First-principles data

We ran SOGGA on the (100) facet of orthorhombic SrAuP (Immm) (4.3 Å film) (remark: doubtful: it includes the strain energy of another functional's geometry) and found that its E$_{surf}$ is 0.93 J/m².